Simulation summary

When ordered InP0.4As0.6 (#160) is calculated with GFN1-xTB (tight binding), the K_0 is 59 GPa.

We ran DFT-PBEsol on B2NP (#160) and found that its K_0 is 217 GPa.

We ran PET-MAD-S 1.6 (machine-learned potential) on Cd5S2Se2Te (I4mm) and found that its K_0 is 57 GPa.

We ran WC on Sn2SeO3 (R-3m) and found that its K_0 is 75 GPa.